{"formula": "HfMnCoPt", "sg": "Pmmm", "case": "-1% biaxial strain in the (001) plane", "xc": "MACE-MPA-0 (machine-learned potential)", "energy relative to the unstrained structure [meV atom⁻¹]": 2.611, "average in-plane stress (σ_xx + σ_yy)/2 (tensile > 0) [GPa]": -2.896}
{"formula": "trigonal AlCu2FeO4", "sg": "#164", "case": "biaxial ε_∥ = +3%, (10-10) plane", "xc": "PBEsol", "remark": "doubtful", "energy relative to the unstrained structure [meV atom⁻¹]": 20.35}
{"formula": "tetragonal Co4Pd", "sg": "#139", "case": "biaxial ε_∥ = -0.75%, (100) plane", "xc": "PET-OMat-S (machine-learned potential)", "energy relative to the unstrained structure [meV atom⁻¹]": 1.357, "average in-plane stress (σ_xx + σ_yy)/2 (tensile > 0) [GPa]": -2.473}
{"formula": "rhombohedral Al4Rh2Ru", "sg": "#160", "case": "biaxial ε_∥ = +1%, (0001) plane", "xc": "r²SCAN+rVV10", "energy relative to the unstrained structure [meV atom⁻¹]": 2.965, "average in-plane stress (σ_xx + σ_yy)/2 (tensile > 0) [GPa]": 3.186}